formula & symmetry & case & method & remark & result \\
\hline
K4NaLiB2P4 & Cm & - & PBEsol & - & onset of the high-absorption region (α ≥ 10/μm) 2.297 eV; optical reflectivity at a wavelength of 589 nm 27.84 %; index of refraction n for 589 nm light 3.229; extinction coefficient at 589 nm 0.121; index of refraction n for 193 nm light 1.613; extinction coefficient at 193 nm 1.599 \\
TaCu & P2$_1$/m, no. 11 & - & PBEsol & doubtful: it relaxed to a cell whose proportions differ from the given one's by over 8% & compression modulus 193 GPa \\
Ag$_3$ZrSe$_4$ & Pmm2, no. 25 & - & PBEsol & - & mass density 5.903 g/cm³; ⟨d$_{NN}$⟩ 2.531 Å \\
SrCd2YTe4 & Imma & Imma order with 62% unlike pairs & r2SCAN+D3(BJ)-ATM+SOC & - & near-Fermi-level density of states (DOS, window half-width ≈ 0.4 eV) 0.417 states/eV per atom \\
IrNi$_4$ & Immm, no. 71 & - & r²SCAN & - & near-Fermi-level density of states (DOS, window half-width ≈ 0.2 eV) 1.269 states/eV per atom; degree of spin polarisation around E$_F$ -50.98 %; largest local magnetic moment (spin contribution) 0.856 μ_B \\
Si$_9$C$_7$ & P3m1, no. 156 & at a pressure of 2 GPa & rSCAN & - & near-Fermi-level density of states (DOS, window half-width ≈ 0.4 eV) 0.190 states/eV per atom \\
AsCl$_3$ & R$\bar{3}$, no. 148 & at a pressure of 6 GPa & LDA & doubtful: it relaxed to a cell whose proportions differ from the given one's by over 8% & lowest q = 0 optical phonon frequency ν$_{opt}$ (minus sign if imaginary) 55.95 cm-1 \\
SrAs & C2/m & - & r²SCAN & - & volume 33.7 Å³/atom \\
ordered Cd$_{0.75}$Zn$_{0.25}$S$_{0.5}$Se$_{0.5}$ & R$\bar{3}$m, no. 166 & - & r²SCAN & - & theoretical E$_{gap}$ 0.00 eV \\
MnPtCu$_2$ & P4/mmm, no. 123 & at a pressure of 5 GPa & LDA & - & volume 12.2 Å³/atom \\
Ir$_7$Ni$_2$ & P$\bar{3}$1m, no. 162 & - & HSE06 & - & near-Fermi-level density of states (DOS, window half-width ≈ 0.2 eV) 0.773 states/eV per atom \\
In$_2$Al$_4$AsPSb$_4$ & Cm, no. 8 & under +3.38% shear between [001] and [010] & HSE06 & - & theoretical min. direct gap 0.204 eV \\
Y$_4$HfGe$_3$O$_{14}$ & R$\bar{3}$m, no. 166 & - & SevenNet-0+D3(BJ) (machine-learned potential) & - & volume 11.7 Å³/atom \\
ordered PbHf$_{0.5}$Ti$_{0.5}$O$_3$ & P4/mmm, no. 123 & - & SevenNet-0+D3(BJ) (machine-learned potential) & - & lowest q = 0 optical phonon frequency ν$_{opt}$ (minus sign if imaginary) -196.6 cm-1 \\
ordered Cs$_{0.5}$K$_{0.5}$CaSb & P4mm, no. 99 & - & HSE06+BSE & - & median optical transition energy 3.337 eV \\
HfV$_2$SiC$_4$ & P3m1, no. 156 & - & r²SCAN & - & volume 12.1 Å³/atom \\